[DFT (r2SCAN)] Ca2Rh2Zn [Immm]: formation energy per atom = -0.49 eV per atom
[DFT (r2SCAN)] VNi5Ga4 [P4/mmm]: unscreened Drude ħω_p = 5.10 eV, lowest principal unscreened plasma frequency = 4.59 eV, lowest plasmon frequency = 15.32 eV, −ε1/ε2 at 633 nm = 0.10, solar absorptance at zero transmittance = 42 %, light transmittance τv of a 10 nm layer = 33 %
[r2SCAN+U] Ba2LaFeO5 [P2_1/c]: ⟨q_Bader⟩(Ba) = 1.55 e, ⟨q_Bader⟩(La) = 2.09 e, ⟨q_Bader⟩(Fe) = 1.71 e, ⟨q_Bader⟩(O) = -1.38 e
[DFT (r2SCAN)] TiNb2Pd [F-43m]: reflectivity (450 nm) = 67 %, reflectivity (550 nm) = 76 %, reflectivity (633 nm) = 73 %, reflectivity (650 nm) = 71 %
[DFT (r2SCAN)] BaPtIn2 [Cmcm]: number of 5p electrons per barium atom in filled states = 5.9, occupied Ba 5p band center relative to the Fermi level = -13.93 eV, number of 5d electrons per platinum atom in filled states = 9.1, occupied Pt 5d band center relative to the Fermi level = -3.20 eV, number of 5s electrons per indium atom in filled states = 1.3, occupied In 5s band center relative to the Fermi level = -5.54 eV
[DFT (r2SCAN)] Zr3(AsO4)4(O2)2 [P-1]: second-order elastic constant C45 = 13.8 GPa, second-order elastic constant C46 = -3.3 GPa, second-order elastic constant C56 = -4.2 GPa
[DFT (r2SCAN)] Y2Cu5Ga5 [Pmmm]: ε2^inter(0.5 eV) = 47, ε2^inter(0.75 eV) = 30, ε2^inter(1 eV) = 26, ε2^inter(1.25 eV) = 25, ε2^inter(1.5 eV) = 26, ε2^inter(2 eV) = 21
[DFT (r2SCAN)] spinel CuCr2Se4: L* = 65, a* = -1, b* = -1, colour coordinate C* (CIELAB) = 2